According to r²SCAN, CuGaGe13Si17 (Pm) has a formation energy of 0.07 eV/atom.

At the r²SCAN level, K2GaNp3O12 (C2/m, monoclinic) shows a formation energy of -2.63 eV/atom.

According to r²SCAN, Sr3CaSi8 (R32, rhombohedral) has a formation energy of -0.41 eV/atom.

According to r²SCAN, Pd8Au2S (P-1, triclinic) has a formation energy of -0.12 eV/atom.

According to r2SCAN+rVV10, C17H17NO (P21, monoclinic) has a formation energy of -0.08 eV/atom.

According to r²SCAN, MgPd2F8 (C2/m, monoclinic) has a formation energy of -2.04 eV/atom.

At the r²SCAN level, Ca2Ag3ZnSn4 (P-4m2, tetragonal) shows a formation energy of -0.31 eV/atom.

At the r²SCAN level, GdCoB4 (Pbam, orthorhombic) shows a formation energy of -0.55 eV/atom.

According to r2SCAN+rVV10, C8H8N2O2 (P-1, triclinic) has a formation energy of -0.06 eV/atom.

At the r2SCAN+U+rVV10 level, Mn2PtI8 (C2/m, monoclinic) shows a formation energy of -0.47 eV/atom.

According to r²SCAN, NiRhCu14 (Amm2, orthorhombic) has a formation energy of 0.02 eV/atom.

According to r²SCAN, AgMgPt2O6 (Cmmm, orthorhombic) has a formation energy of -0.99 eV/atom.

At the r2SCAN+U level, Fr2KV3F12 (R-3, rhombohedral) shows a formation energy of -3.21 eV/atom.

According to r2SCAN+rVV10, BaHoAuTe3 (Cmcm, orthorhombic) has a formation energy of -1.44 eV/atom.

At the r²SCAN level, Y2HfInN (P4/mmm) shows a formation energy of -1.01 eV/atom.

According to r2SCAN+U, Na2NiRh3F12 (R-3m, rhombohedral) has a formation energy of -2.04 eV/atom.

According to r2SCAN+rVV10, RbGd2CuSe4 (Cmcm, orthorhombic) has a formation energy of -1.74 eV/atom.

At the r2SCAN+U level, La2FeInO6 (P21/c, monoclinic) shows a formation energy of -2.84 eV/atom.

At the r2SCAN+rVV10 level, Sc4SnSbTe2 (P2/m) shows a formation energy of -1.16 eV/atom.

At the r²SCAN level, Nb2RhSi2 (C2/m, monoclinic) shows a formation energy of -0.76 eV/atom.

At the r²SCAN level, Zr2Co3Ga4 (Fmmm, orthorhombic) shows a formation energy of -0.35 eV/atom.

At the r²SCAN level, Mg3Au4Ga2 (C2/m, monoclinic) shows a formation energy of -0.45 eV/atom.

According to r2SCAN+rVV10, C26H48Cl2P2Pd (P1, triclinic) has a formation energy of -0.20 eV/atom.

At the r²SCAN level, Sc5Zn4Al (P4/mmm, tetragonal) shows a formation energy of -0.42 eV/atom.